DFT results

Crystal, Symmetry, System, Theory, Remark, Result
Ge5Si11, "Pm, No. 6", "neutral vacant Ge site (site 4 of 5), 32-atom cell", GGA-PBEsol, -, calculated gap between filled and empty levels 0.000 eV
(11-20)-oriented GeSnSSe surface, "R3m, No. 160", 6.0 Å film, PET-OMat-S (machine-learned potential), -, surface energy 0.33 J/m²
(0001)-oriented Fe2Ni surface, "P-3m1, No. 164", 9.7 Å film, GGA-PBEsol, -, surface energy 2.58 J/m²
Cu4MnCdSn2S8, "Amm2, No. 38", -, GGA-PBE, -, volume 21.3 Å³ per atom
Hf3CrN4, P4/mmm, -, WC, -, density of states within about 0.4 eV of the Fermi level 0.343 states/eV per atom; spin polarisation near the Fermi level 13.06 %; largest spin moment on one atom 2.531 μB
Hf2Zr2TaNbN6, C2, -, SevenNet-0 (machine-learned potential), -, highest zone-centre vibration of the computed cell 540.3 cm⁻¹; energy of mixing from HfZrNbN3 and HfZrTaN3 in the Imm2 structure -2.519 meV/atom
MgO, -, "(001) slab, about 10 Å thick, with Cu for the outermost Mg", optB86b-vdW, -, work function 5.55 eV
InGa2As2Sb, "Cm, No. 8", "Ge atom occupying a Ga lattice site, under -1% of biaxial strain in the (001) plane (on the ordered crystal's own axes), 1 in 10", r²SCAN, doubtful, substitution energy 1.24 eV